At the HSE06 ΔSCF on r²SCAN+rVV10 geometries level, a Zr atom (in C4H12N2Zr; bonded to 2 N, and to 2 O of the surface) of the adsorbed product of the step O-H* + O-Zr(NMe2)3* → (O)2Zr(NMe2)2* + HNMe2 (earlier: Zr(NMe2)4 binds at O-H and loses NMe2 as HNMe2) on amorphous SiO2 with 4.1 OH per nm² (coverage 0.69 per nm²) (remark: its lab check passed, but had no case like this; one small patch, and a learned potential made the glass; the surface is metastable, as it has a lower form; its calibration, in a metal, may not carry over; the product may have lower forms; less sure for a transition metal in a compound) shows a Zr 3d5/2 BE (vs. E_vac of the adsorbate-free surface, one-point calibration to experiment) of 186.78 eV.